Simulation summary

Within ωB97X-D3(BJ), the TaH2F3 + H2 → TaH3F2 + HF TS (protolysis, gas phase) (on the singlet potential energy surface) is found to have a forming H–F bond length of 1.07 Å and a Mayer bond order of the incipient H···F bond of 0.57.